First-principles data

compound  space group  method  refractive index in r2SCAN  birefringence in r2SCAN
CuVMo₃S₈  No. 62  r2SCAN, on the structure from r2SCAN, of the electrons alone, at long wavelengths  3.613  1.306